At the rVV10 level, ZrTiSe3Te (Pm) shows an average DOS within approximately ±0.4 eV of the Fermi level of 0.385 states/eV per atom.

At the HSE06 level, tungsten substituting for aluminum (WAl) in purple plague (AuAl2) (Fm-3m) (substituted fraction x = 1/16) shows an average DOS within approximately ±0.4 eV of the Fermi level of 0.221 states/eV per atom.

At the BLYP level, Ti3Fe3AsP2 (P-62m) shows an average DOS within approximately ±0.4 eV of the Fermi level of 0.759 states/eV per atom.

According to LDA, Zr3Pd2Al (P4/mmm) has an average DOS within approximately ±0.4 eV of the Fermi level of 0.905 states/eV per atom.

At the r2SCAN+rVV10 level, silicon substituting for cobalt (SiCo) (12-fold site) in Co4N (Pm-3m) (substituted fraction x = 1/28) shows an average DOS within approximately ±0.4 eV of the Fermi level of 0.793 states/eV per atom, a DOS spin polarization near E_F of -74.04 %, a total magnetization of the cell of 43.32 Bohr magnetons and a maximum site-projected spin moment of 2.099 Bohr magnetons.

According to r²SCAN, the neutral palladium vacancy (VPd) in PdCuSn4 (Fmmm) (24-atom supercell) has an average DOS within approximately ±0.4 eV of the Fermi level of 0.400 states/eV per atom.

According to r²SCAN, the neutral magnesium vacancy (VMg) in Sr5MgZn2 (Fmmm) (32-atom supercell) has an average DOS within approximately ±0.4 eV of the Fermi level of 1.058 states/eV per atom.

At the HSE06 level, a neutral Pd vacancy (site 1 of 4) in LaY2Pd9 (P4/mmm) (24-atom cell) shows an average DOS within approximately ±0.4 eV of the Fermi level of 0.238 states/eV per atom.